Simulation summary

## Pt1 Si3 Sr2 in P6/mmm
r²SCAN results
width of the spectral range with hyperbolic behavior: 0.00 eV
metric chroma (C*): 6
L*: 67
a* (redness/greenness): -6
b*: 0.0
minimum principal-axis plasma energy ħω_p,min: 2.54 eV

## HfVSi in P4/nmm
r²SCAN results
width of the spectral range with hyperbolic behavior: 0.00 eV
metric chroma (C*): 2
L*: 79
a* (redness/greenness): -1
b*: 2
minimum principal-axis plasma energy ħω_p,min: 2.84 eV

## Sc3 Se4 in R3m
r²SCAN results
width of the spectral range with hyperbolic behavior: 0.41 eV
metric chroma (C*): 6
L*: 60
a* (redness/greenness): 1
b*: -6
minimum principal-axis plasma energy ħω_p,min: 0.19 eV

## Si4 Ta3 Tm2 in P2_1/c
r²SCAN results
width of the spectral range with hyperbolic behavior: 0.00 eV
metric chroma (C*): 3
L*: 74.2
a* (redness/greenness): 1
b*: 2
minimum principal-axis plasma energy ħω_p,min: 2.41 eV

## Au2 Mg7 Pt2 in I4/mmm
r²SCAN results
width of the spectral range with hyperbolic behavior: 0.00 eV
metric chroma (C*): 3
L*: 88
a* (redness/greenness): 1
b*: 2
minimum principal-axis plasma energy ħω_p,min: 4.73 eV

## Ge1 Mg2 Rh1 in P6_3/mmc
r²SCAN results
width of the spectral range with hyperbolic behavior: 0.27 eV
metric chroma (C*): 8
L*: 80
a* (redness/greenness): -3
b*: 7
minimum principal-axis plasma energy ħω_p,min: 1.53 eV

## Cr4 Fe1 Zr9 in P6_3/mmc
r²SCAN results
width of the spectral range with hyperbolic behavior: 0.00 eV
metric chroma (C*): 4
L*: 79.8
a* (redness/greenness): 1
b*: 4
minimum principal-axis plasma energy ħω_p,min: 1.50 eV

## Mg2 Pa1 Rh3 in Cmmm
r²SCAN results
width of the spectral range with hyperbolic behavior: 0.00 eV
metric chroma (C*): 4
L*: 78
a* (redness/greenness): 2
b*: 3
minimum principal-axis plasma energy ħω_p,min: 2.84 eV

## C4 Nd2 Ru1 in Ibam
r²SCAN results
width of the spectral range with hyperbolic behavior: 0.04 eV
metric chroma (C*): 2
L*: 71
a* (redness/greenness): -1
b*: 2
minimum principal-axis plasma energy ħω_p,min: 1.41 eV

## Hf2 Hg1 in I4/mmm
r²SCAN results
width of the spectral range with hyperbolic behavior: 0.00 eV
metric chroma (C*): 4
L*: 75
a* (redness/greenness): 1
b*: -4
minimum principal-axis plasma energy ħω_p,min: 3.09 eV

## In1 N1 Zr2 in P6_3/mmc
r²SCAN results
width of the spectral range with hyperbolic behavior: 0.00 eV
metric chroma (C*): 3
L*: 79
a* (redness/greenness): -3
b*: 2
minimum principal-axis plasma energy ħω_p,min: 3.61 eV

## Bi2 La5 Sn2 in Cmce
r²SCAN results
width of the spectral range with hyperbolic behavior: 0.00 eV
metric chroma (C*): 2
L*: 70
a* (redness/greenness): -2
b*: -1
minimum principal-axis plasma energy ħω_p,min: 1.24 eV

## Rh5 V3 in Amm2
r²SCAN results
width of the spectral range with hyperbolic behavior: 0.00 eV
metric chroma (C*): 0.0
L*: 87
a* (redness/greenness): 0.00
b*: 0.0
minimum principal-axis plasma energy ħω_p,min: 2.80 eV

## La3Sn7 in Cmmm
r²SCAN results
width of the spectral range with hyperbolic behavior: 0.00 eV
metric chroma (C*): 3
L*: 81
a* (redness/greenness): 3
b*: 0.0
minimum principal-axis plasma energy ħω_p,min: 2.83 eV

## MAX-phase Ti2GaN
r²SCAN+rVV10 results
width of the spectral range with hyperbolic behavior: 0.00 eV
metric chroma (C*): 4
L*: 79
a* (redness/greenness): -4
b*: 1
minimum principal-axis plasma energy ħω_p,min: 3.63 eV

## Ca5 Cu1 Si3 in P6_3/mcm
r²SCAN results
width of the spectral range with hyperbolic behavior: 0.00 eV
metric chroma (C*): 2
L*: 77.8
a* (redness/greenness): -2
b*: 1
minimum principal-axis plasma energy ħω_p,min: 1.56 eV

## monoclinic palladium diselenide
r²SCAN+rVV10 results
width of the spectral range with hyperbolic behavior: 0.00 eV
metric chroma (C*): 3
L*: 79
a* (redness/greenness): 0.00
b*: -3
integrated solar absorptance A_sol of an optically flat surface: 46 %

## Nb4W3Mo2 in P-3m1
r²SCAN results
width of the spectral range with hyperbolic behavior: 0.00 eV
metric chroma (C*): 2
L*: 80.7
a* (redness/greenness): 2
b*: 1
minimum principal-axis plasma energy ħω_p,min: 6.36 eV

## CdSn2As2 in R-3m
r²SCAN+rVV10 results
width of the spectral range with hyperbolic behavior: 0.00 eV
metric chroma (C*): 3
L*: 85
a* (redness/greenness): -3
b*: 0.0
minimum principal-axis plasma energy ħω_p,min: 4.13 eV

## Ge1 Tb4 Te3 in Cmmm
r²SCAN results
width of the spectral range with hyperbolic behavior: 0.00 eV
metric chroma (C*): 4
L*: 62
a* (redness/greenness): -1
b*: 4
minimum principal-axis plasma energy ħω_p,min: 3.49 eV

## Fe1 Ga3 Rh4 in P4/mmm
r²SCAN results
width of the spectral range with hyperbolic behavior: 0.00 eV
metric chroma (C*): 2
L*: 76.6
a* (redness/greenness): 2
b*: 1
minimum principal-axis plasma energy ħω_p,min: 1.95 eV

## HfTiIr in I4mm
r²SCAN results
width of the spectral range with hyperbolic behavior: 0.00 eV
metric chroma (C*): 5
L*: 81.2
a* (redness/greenness): -4
b*: 3
minimum principal-axis plasma energy ħω_p,min: 3.75 eV

## Ca2 Ga3 Zn1 in Cm
r²SCAN results
width of the spectral range with hyperbolic behavior: 0.00 eV
metric chroma (C*): 4
L*: 80
a* (redness/greenness): -3
b*: -3
minimum principal-axis plasma energy ħω_p,min: 3.30 eV

## Bi3 Sc4 Se1 in Cmmm
r²SCAN results
width of the spectral range with hyperbolic behavior: 0.00 eV
metric chroma (C*): 2
L*: 71
a* (redness/greenness): 0.00
b*: -2
minimum principal-axis plasma energy ħω_p,min: 3.10 eV

## Ga2 S1 Zr4 in C2/m
r²SCAN results
width of the spectral range with hyperbolic behavior: 0.00 eV
metric chroma (C*): 3
L*: 76
a* (redness/greenness): 1
b*: 3
minimum principal-axis plasma energy ħω_p,min: 3.09 eV

## As2 Nd1 Pd4 in P4_2/mnm
r²SCAN results
width of the spectral range with hyperbolic behavior: 0.00 eV
metric chroma (C*): 7
L*: 77
a* (redness/greenness): 6
b*: 5
minimum principal-axis plasma energy ħω_p,min: 3.01 eV

## B4 Co1 Mn3 in Pm
r²SCAN results
width of the spectral range with hyperbolic behavior: 0.00 eV
metric chroma (C*): 6
L*: 80
a* (redness/greenness): 0.00
b*: 6
minimum principal-axis plasma energy ħω_p,min: 2.61 eV

## GeAs3Se6 in R3
r²SCAN results
width of the spectral range with hyperbolic behavior: 0.00 eV
metric chroma (C*): 3
L*: 67
a* (redness/greenness): -2
b*: -1
minimum principal-axis plasma energy ħω_p,min: 1.32 eV

## Al1 Y3 in P6_3/mmc
r²SCAN results
width of the spectral range with hyperbolic behavior: 0.00 eV
metric chroma (C*): 3
L*: 76.2
a* (redness/greenness): 0.00
b*: 3
minimum principal-axis plasma energy ħω_p,min: 2.41 eV

## Cr2 La3 N6 in I4/mmm
r²SCAN results
width of the spectral range with hyperbolic behavior: 0.00 eV
metric chroma (C*): 2
L*: 61.8
a* (redness/greenness): 0.00
b*: -2
minimum principal-axis plasma energy ħω_p,min: 0.25 eV

## Ir2 La6 O1 in P2_1/c
r²SCAN results
width of the spectral range with hyperbolic behavior: 0.00 eV
metric chroma (C*): 10
L*: 75.3
a* (redness/greenness): 4
b*: 10
minimum principal-axis plasma energy ħω_p,min: 1.46 eV

## C4 Sc5 Ta1 in C2/m
r²SCAN results
width of the spectral range with hyperbolic behavior: 0.00 eV
metric chroma (C*): 12
L*: 71
a* (redness/greenness): 3
b*: 12
minimum principal-axis plasma energy ħω_p,min: 1.35 eV